Simulation summary

When Mg on Al's site next to N on O's site in alpha-Al2O3 in R-3c (charge +1, spin 1/2, about C1 symmetry, nucleus: O with 1 N at 1.42 Å, 1 Mg at 1.95 Å and 2 Al at 1.97 to 2.15 Å, 1.42 Å from the atom with the most spin) is calculated with r²SCAN on HSE06 geometries, the quadrupole coupling eQVzz/h of ¹⁷O is -13.5 MHz and the net spin on the atom (in its Voronoi cell) is 0.093 electrons.